The (210) surface of BaSeO4 (space group Pnma, No. 62) was studied in DFT-r2SCAN, where its electron affinity E_ea calculated with a semilocal XC functional equals 3.22 eV and its ionization potential (semilocal DFT) equals 8.09 eV. The (010) surface of columbite-type MgNb2O6 was studied in DFT-r2SCAN (remark: about 0.7 eV less on a face of like energy), where its electron affinity E_ea calculated with a semilocal XC functional equals 3.54 eV and its ionization potential (semilocal DFT) equals 7.75 eV. Within r2SCAN+U+rVV10, the (110) surface of trirutile NiTa2O6 is found to have an electron affinity E_ea calculated with a semilocal XC functional of 4.61 eV and an ionization potential (semilocal DFT) of 8.00 eV. Within r2SCAN+rVV10, the (100) surface of perovskite PrCrO3 (remark: 4f levels left out) is found to have an electron affinity E_ea calculated with a semilocal XC functional of 2.75 eV and an ionization potential (semilocal DFT) of 5.22 eV. Within r2SCAN+rVV10, the (010) surface of BiCd2O2(AsO4) (space group Cmc2_1, No. 36) is found to have an electron affinity E_ea calculated with a semilocal XC functional of 4.24 eV and an ionization potential (semilocal DFT) of 6.73 eV. The (10-12) surface of SrCa2O3 (space group P-3m1, No. 164) was studied in DFT-r2SCAN, where its electron affinity E_ea calculated with a semilocal XC functional equals 0.21 eV. The (010) surface of Rb2HgTe2 (space group Ibam, No. 72) was studied in r2SCAN+rVV10, where its electron affinity E_ea calculated with a semilocal XC functional equals 2.46 eV and its ionization potential (semilocal DFT) equals 3.94 eV. The (110) surface of Al2GeSe (space group I-42d, No. 122) was studied in r2SCAN+rVV10, where its electron affinity E_ea calculated with a semilocal XC functional equals 3.84 eV and its ionization potential (semilocal DFT) equals 5.27 eV. Within r2SCAN+rVV10, the (001) surface of trirutile-type Li2GeF6 (remark: about 1.9 eV more on a face of like energy) is found to have an electron affinity E_ea calculated with a semilocal XC functional of 1.49 eV and an ionization potential (semilocal DFT) of 8.75 eV.